{"compound": "bixbyite In2O3", "space_group": "Ia-3", "system": "F–N complex (FO–NO), most stable geometry for each charge state", "method": "r²SCAN", "remark": "the pair may not be bound; its two charges lie on unlike sites or axes; not checked against measurements", "(2+/+) double donor level above the valence band [eV]": 0.41, "d(ET − EV)/dp, +2/+1 level [meV/GPa]": -6, "linear pressure coefficient of E_CBM − ε(+2/+1) [meV/GPa]": 40}
{"compound": "tellurium ad-atom on a single freestanding sheet of 2H-phase MoTe2", "method": "r²SCAN+rVV10+SOC", "remark": "such values missed their lab check", "acceptor ionization energy (0/−) [eV]": 1.26, "(0/−) acceptor level below the conduction band [eV]": -0.22, "ε(0/-1) vs. vacuum [eV]": -3.68}
{"compound": "ZrO2", "space_group": "P42/nmc", "system": "interstitial Pd", "method": "G0W0@r²SCAN + r²SCAN relaxation energies", "remark": "a lower state may be missing; less sure for a partly filled d or f shell; an unsure finite-size correction; the host's gap may be too narrow; not converged with the cell's size; not checked against measurements", "(4+/2+) transition level above the valence band [eV]": 2.02}
{"compound": "Re on Mo's site in free-standing monolayer 2H-MoS2", "method": "rev-vdW-DF2", "remark": "such values missed their lab check", "acceptor ionization energy (0/−) [eV]": 2.02, "(0/−) acceptor level below the conduction band [eV]": -0.29, "ε(0/-1) vs. vacuum [eV]": -4.14}
{"compound": "HfZrO4", "space_group": "P-1", "system": "interstitial F (F_i), alloy with ordered site occupancies", "method": "r²SCAN with HSE06 band edges", "remark": "a lower state may be missing; the guest may have taken a host atom's site; the host's gap may be too narrow; the carriers probably lie mostly on the host's atoms", "(+/−) transition level above the valence band [eV]": 1.76, "(+/−) transition level below the conduction band [eV]": 3.62}
{"compound": "1T-HfS2", "system": "interstitial B (B_i)", "method": "HSE06 + a hydrogenic model with r²SCAN's band mass", "remark": "a lower state may be missing; this method missed its lab check", "(2+/+) double donor level above the valence band [eV]": 1.74, "(2+/+) double donor level below the conduction band [eV]": 0.10, "(+/0) donor level above the valence band [eV]": 1.81, "donor ionization energy (+/0) [eV]": 0.02}
{"compound": "O interstitial in amorphous Ga-Zn-O (Ga:Zn = 1:5)", "system": "peroxide site, bond lengths at q = 0: O(1)–Ga 1.94 Å, O(1)–Zn 2.05 and 2.23 Å, O(2)–Zn 1.97 and 2.14 Å", "method": "HSE06", "remark": "a learned potential made the glass; not checked against measurements, and a related check on crystals missed; one site in one model", "(0/2−) transition level above the valence band [eV]": 1.39}
{"compound": "monoclinic Ga2O3", "system": "Zr at the Ga position (ZrGa), Wyckoff letter i, multiplicity 4, bonded to 6 O, mean bond length 2.00 Å", "method": "HSE06 + a hydrogenic model with r²SCAN's band mass", "remark": "less sure for a partly filled d or f shell; the host's gap may be too narrow; this method missed its lab check", "(+/0) donor level above the valence band [eV]": 4.19, "donor ionization energy (+/0) [eV]": 0.03}
{"compound": "2H-WSe2", "space_group": "P63/mmc", "system": "Ru on W's site", "method": "r²SCAN+rVV10 with HSE06 band edges", "remark": "less sure for a partly filled d or f shell; a charge may not be stable", "(2+/+) double donor level above the valence band [eV]": 0.13, "(2+/+) double donor level below the conduction band [eV]": 1.37}
{"compound": "InGaZnO4", "space_group": "P2/m", "system": "N at the O position (NO), no cation disorder, O site with first shell of 2 Ga + 2 Zn at mean distance 1.99 Å, net spin moment 2 μB in charge state +3 and 1 μB in charge state +2", "method": "HSE06", "remark": "one charge is never the lowest (negative U); the spin is unsure; an unsure charge correction", "(3+/2+) triple donor level above the valence band [eV]": 1.05, "(3+/2+) triple donor level below the conduction band [eV]": 1.97}
{"compound": "beta-Si3N4", "system": "Au at the Si position (AuSi), most stable geometry for each charge state", "method": "HSE06", "remark": "the spin is unsure; not checked against measurements", "(−/2−) double acceptor level above the valence band [eV]": 2.41, "d(ET − EV)/dp, -1/-2 level [meV/GPa]": 26, "linear pressure coefficient of E_CBM − ε(-1/-2) [meV/GPa]": -12}
{"compound": "zinc-blende GaP", "space_group": "F-43m", "system": "O–H complex (O_P–H_i), most stable geometry for each charge state", "method": "HSE06", "remark": "not checked against measurements", "(2+/0) transition level above the valence band [eV]": 0.63, "d(ET − EV)/dp, +2/0 level [meV/GPa]": -55, "linear pressure coefficient of E_CBM − ε(+2/0) [meV/GPa]": 35}